[r²SCAN] ScIrGa2 in Cmcm, under 3 GPa pressure: maximum first-shell bond length around iridium = 2.932 Å, dilatation ΔV/V = -2.222 %
[r²SCAN] TiIr in Cmmm, +1.5% (001) biaxial strain: maximum first-shell bond length around iridium = 3.107 Å, strain component in the direction normal to (001) = -0.891 %
[r²SCAN] Ti3CoIr2Al6 in Cmmm, under 10 GPa pressure: maximum first-shell bond length around iridium = 2.861 Å, dilatation ΔV/V = -5.556 %
[r²SCAN] B19 WIr in Pmma, -2.25% biaxial strain in the (010) plane: maximum first-shell bond length around iridium = 2.805 Å, strain component in the direction normal to (010) = 1.412 %
[r²SCAN] ReIr5 in Cmmm, +1.5% (001) biaxial strain: maximum first-shell bond length around iridium = 2.874 Å, strain component in the direction normal to (001) = -1.184 %